Computed values

compound, space group, method, remark, E_f [eV atom⁻¹]
Sr2AgAl, P21/m, LDA, doubtful: it includes the strain energy of another functional's geometry, -0.20
HgCd₅Se₆, P31m, r2SCAN, -, -0.66
Au₂K₂Cs, Cmc2₁, PBEsol, -, -0.14
Cu₂AuPd₅, I4/mmm, r2SCAN-L, doubtful: it includes the strain energy of another functional's geometry, -0.06